Calculated properties

Task: estimate the transition-state theory on rev-vdW-DF2//r2SCAN+rVV10 result for tricarbonyl(trimethylenemethane)ruthenium adsorbed on a full inhibitor layer of butanoic acid (bound by nPrCOOH → C4H7O2* + ½ H2; 5.6 per nm²), less one molecule per cell, on bare TiN(100) surface (surface cell area 1.78 nm², p = 10 Pa) (remark: not checked against measurements; its electronic state is in doubt; with estimated vibrations).
Answer: log10 of the equilibrium fractional coverage by the intact molecule at 250 °C, ignoring reactions -11.3

Q: What does transition-state theory on optB88-vdW//r2SCAN+rVV10 give for tetrakis(dimethylamido)hafnium adsorbed on a full inhibitor layer of acetone (bound by acetone → C3H5O* + ½ H2; 4.7 per nm²) on bare W(110) (1.48 nm² cell, gas at 10 Pa) (remark: not checked against measurements; with estimated vibrations)?
A: The log10 of the equilibrium fractional coverage by the intact molecule at 250 °C, ignoring reactions is -6.9.

Task: estimate the transition-state theory on r2SCAN+rVV10 result for (cyclopentadienyl)tris(dimethylamido)hafnium adsorbed on bare Cu(100) (1.01 nm² cell, gas at 10 Pa) (remark: crowded by its periodic images; the adsorbed molecule has a nearly broken bond).
Answer: log10 of the equilibrium fractional coverage by the intact molecule at 250 °C, ignoring reactions 0.0

Task: estimate the transition-state theory on HSE06-D3(BJ)//r2SCAN+rVV10 result for H2 adsorbed on Ru(EtCp)(NC4H4)-exposed amorphous SiO₂ (4.1 OH·nm⁻²) carrying O-Ru(EtCp)* from reaction with O-H*, with pyrrole released (surface cell area 1.45 nm², p = 10 Pa) (remark: not checked against measurements; one patch of a glass that a learned potential made; the precursor's own reaction is doubtful; the slab has a lower form).
Answer: log10 of the equilibrium fractional coverage by the intact molecule at 250 °C, ignoring reactions -6.7

Q: What does transition-state theory on r2SCAN+rVV10 give for H2 adsorbed on amorphous HfO2 with 6.7 OH per nm², carrying the product of O-H* + RuCp2 → O-Ru(C5H5)* + CpH (1.19 nm² cell, gas at 10 Pa) (remark: not checked against measurements; one patch of a glass that a learned potential made; the reference surface relaxed to a lower form)?
A: The log10 of the equilibrium fractional coverage by the intact molecule at 250 °C, ignoring reactions is -8.4.

Task: estimate the transition-state theory on rev-vdW-DF2//r2SCAN+rVV10 result for (2,4-dimethylpentadienyl)(ethylcyclopentadienyl)ruthenium adsorbed on a full inhibitor layer of ethanol (bound by EtOH → C2H5O* + ½ H2; 5.7 per nm²), less one molecule per cell, on bare Ru(0001) slab (surface cell area 1.57 nm², p = 10 Pa) (remark: not checked against measurements; with estimated vibrations).
Answer: log10 of the equilibrium fractional coverage by the intact molecule at 250 °C, ignoring reactions -10.7

Q: What does transition-state theory on rev-vdW-DF2//r2SCAN+rVV10 give for H2 adsorbed on a full inhibitor layer of butanoic acid (bound by nPrCOOH + OH* → C4H7O2* + H2O; 4.5 per nm²) on amorphous Al₂O₃ with 7.2 OH/nm² (surface cell area 1.11 nm², p = 10 Pa) (remark: r2SCAN+rVV10 missed its lab check on layers' densities and losses; one patch of a glass that a learned potential made; the reference surface relaxed to a lower form; the slab has a lower form)?
A: The log10 of the equilibrium fractional coverage by the intact molecule at 250 °C, ignoring reactions is -8.6.

Q: What does transition-state theory on optB88-vdW//r2SCAN+rVV10 give for MoO2Cl2 adsorbed on a full inhibitor layer of bis(dimethylamino)dimethylsilane (bound by SiMe2(NMe2)2 → SiC4H12N* + C2H6N*; 1.3 per nm²) on bare TaN(100) (cubic, distorted) (surface cell area 1.54 nm², p = 10 Pa) (remark: not checked against measurements; its electronic state is in doubt; the ideal slab's distortion is peculiar to this cell; with estimated vibrations)?
A: The log10 of the equilibrium fractional coverage by the intact molecule at 400 °C, ignoring reactions is 0.0.

Task: estimate the transition-state theory on optB88-vdW//r2SCAN+rVV10 result for H2O adsorbed on a full inhibitor layer of bis(dimethylamino)dimethylsilane (bound by SiMe2(NMe2)2 → SiC6H17N2* + ½ H2; 1.2 per nm²) on bare Pt(111) slab (surface cell area 1.67 nm², p = 10 Pa) (remark: r2SCAN+rVV10 missed its lab check on layers' densities and losses).
Answer: log10 of the equilibrium fractional coverage by the intact molecule at 250 °C, ignoring reactions -5.4

Task: estimate the transition-state theory on ωB97M-V//r2SCAN+rVV10 result for tetrakis(ethylmethylamido)hafnium adsorbed on 4H-SiC(0001), with one OH on each top Si atom (1.80 nm² cell, gas at 10 Pa) (remark: not checked against measurements; on the hexagonally stacked one of this polytype's two terraces).
Answer: log10 of the equilibrium fractional coverage by the intact molecule at 250 °C, ignoring reactions -8.0

Q: What does transition-state theory on rev-vdW-DF2//r2SCAN+rVV10 give for H2 adsorbed on a full inhibitor layer of acetic acid (bound by AcOH + OH* → C2H3O2* + H2O; 3.8 per nm²) on disordered RuO₂ on Ru(0001) with an OH density of 3.8 nm⁻² (ruthenium native-oxide model) (surface cell area 1.57 nm², p = 10 Pa) (remark: r2SCAN+rVV10 missed its lab check on layers' densities and losses; its electronic state is in doubt; one patch of a glass that a learned potential made)?
A: The log10 of the equilibrium fractional coverage by the intact molecule at 250 °C, ignoring reactions is -9.8.

Task: estimate the transition-state theory on HSE06-D3(BJ)//r2SCAN+rVV10 result for MoCl5 adsorbed on Si₀.₅Ge₀.₅(100) carrying OH on the Si and H on the Ge of each dimer, alternately on either side of the row (surface cell area 1.22 nm², p = 10 Pa) (remark: not checked against measurements; its electronic state is in doubt; one random arrangement of the alloy).
Answer: log10 of the equilibrium fractional coverage by the intact molecule at 250 °C, ignoring reactions 0.0